| Compound | Symmetry | Case | Functional | Computed highest occupied to lowest unoccupied eigenvalue gap [eV] |
|---|---|---|---|---|
| trigonal Cs<sub>2</sub>LaLuS<sub>4</sub> | P-3m1 | substitutional Hf on the La site (Hf<sub>La</sub>), substitution level 1/4 | PBEsol | 0.000 |